bare (0001)-oriented β-Si₃N₄ surface, Ti atom (in C6H18N3Ti; bonded to 3 N, and to 3 N of the surface) of reacted Ti(NMe2)4 (split into C6H18N3Ti (on N and Si) and C2H6N (on Si)), adsorbate coverage of 0.67 per nm² / r²SCAN+rVV10 (remark: the surface is metastable, as it has a lower form; other products may be lower) / shortest bond length Ti-N: 1.96 Å / longest bond length Ti-N: 2.41 Å / shortest bond length Ti-N (to the surface): 2.13 Å / longest bond length Ti-N (to the surface): 2.34 Å / height above the adsorbate-free surface's top heavy atom: 0.9 Å